DFT results

Within scalar-relativistic LDA, an isolated neutral Ni–Ge atom pair (energies in the center-of-mass system, collision at zero impact parameter, lowest state found) (remark: not checked against measurements) is found to have an apsis of the collision at 1 eV of 1.550 Å, an apsis of the collision at 3 eV of 1.498 Å, an apsis of the collision at 10 eV of 1.377 Å, an apsis of the collision at 30 eV of 1.207 Å, an apsis of the collision at 100 eV of 0.986 Å and an apsis of the collision at 300 eV of 0.776 Å.
self-trapped holes (a peroxide at charge +2) in amorphous In-Ga oxide (In:Ga = 1:1) (on atoms within a few Å of an O site at the top of the valence band, originally bonded to Ga at 1.88 Å, In at 2.06 Å, In at 2.08 Å, Fermi level at the conduction band minimum, against the perfect film) was studied in HSE06 (remark: a learned potential made the glass; not checked against measurements, and a related check on crystals missed; a single hole may be bound too weakly; one site in one model), where its energy of formation for charge state +1 equals 1.73 eV.